DFT results

DFT (r2SCAN) gives CaPd3Zn2 (P6/mmm) a states at the Fermi level of 0.29 per eV per atom.